* reaction IrOI(g) + e⁻ → IrO⁺(g) + I(g) + 2e⁻: PBE0-D3(BJ)//ωB97X-D3(BJ) (remark: not checked against measurements; a ground state's spin is unsure) reaction threshold energy from thermochemistry at 0 K 12.09 eV